Q: What does transition-state theory on optB88-vdW//r2SCAN+rVV10 give for the reaction RuO4 → RuO3* + O* at a full inhibitor layer of (dimethylamino)dimethyl(octyl)silane (bound by SiMe2(nOct)(NMe2) → SiC12H28N* + ½ H2; 1.1 per nm²), less one molecule per cell, on bare TiN(100) (1.78 nm² cell, gas at 10 Pa) (remark: not checked against measurements; from a constrained structure, not a true saddle; its electronic state is in doubt; no saddle was found; with estimated vibrations)?
A: The log10 of the reaction probability per impingement at T = 250 °C is 0.0.

Task: estimate the transition-state theory on r2SCAN+rVV10 result for the reaction MoO2Cl2 → MoO2Cl* + Cl* at a full inhibitor layer of phenylphosphonic acid (bound by PhPO3H2 → PC6H6O3* + ½ H2; 2.0 per nm²), less one molecule per cell, on bare (110) face of molybdenum (1.54 nm² slab cell, gas phase at 10 Pa) (remark: not checked against measurements; an upper limit; with estimated vibrations).
Answer: log10 of the reaction probability per impingement at T = 400 °C 0.0

Task: estimate the transition-state theory on r2SCAN+rVV10 result for the reaction AlH3(NMe3) → AlH3* + NMe3 (AlH3(NMe3) = trihydrido(trimethylamine)aluminium) at a full inhibitor layer of (dimethylamino)trimethylsilane (bound by SiMe3(NMe2) + H* → SiC3H9* + C2H7N; 0.7 per nm²) on methylated amorphous SiO2 (a model of SiOCH), with 2.8 Si-CH3 and 1.4 OH per nm² (1.45 nm² cell, gas at 10 Pa) (remark: not checked against measurements; no saddle was found; one patch of a glass that a learned potential made; the products lie above the transition state; the slab may have a lower form; with estimated vibrations).
Answer: log10 of the reaction probability per impingement at T = 250 °C -8.0